Calculated properties

α-gallium mononitride, missing gallium atom paired with a beryllium dopant on a gallium site, charge -2, spin 1, about C1 symmetry, nucleus: N with 3 Ga at 1.92 to 1.93 Å, 3.63 Å from the atom with the most spin; HSE06 hybrid DFT; ¹⁴N A-tensor eigenvalue of smallest magnitude: -0.68 MHz; ¹⁴N A-tensor eigenvalue of intermediate magnitude: -0.80 MHz; largest-magnitude principal value of the ¹⁴N hyperfine tensor: 56.9 MHz; core-polarization contribution to the ¹⁴N isotropic hyperfine coupling constant: -19.6 MHz
wurtzite AlN in P63mc, Li on Al's site next to S on N's site, charge +2, spin 3/2, about C3v symmetry, nucleus: N with 4 Al at 1.85 to 1.90 Å, 2.95 Å from the atom with the most spin, mean of 6 alike; HSE06 hybrid DFT (remark: the ground state is unsure); ¹⁴N A-tensor eigenvalue of smallest magnitude: -0.07 MHz; ¹⁴N A-tensor eigenvalue of intermediate magnitude: -0.11 MHz; largest-magnitude principal value of the ¹⁴N hyperfine tensor: 1.15 MHz; core-polarization contribution to the ¹⁴N isotropic hyperfine coupling constant: -0.35 MHz